The reaction O-SiH2(NMe2)* + O3 → O-SiH(NMe2)(OOOH)* (oxidant's insertion; following O-H* + SiH2(NMe2)2 → O-SiH2(NMe2)* + HNMe2; the grafted Si is bonded to one O of the surface) on α-cristobalite SiO2(101) with 4.9 single Si-OH groups per nm² (A = 1.63 nm² per surface cell) was studied in r2SCAN+rVV10, where its length of the new Si-O bond in the product equals 1.68 Å and its length of the new H-O bond in the product equals 0.98 Å.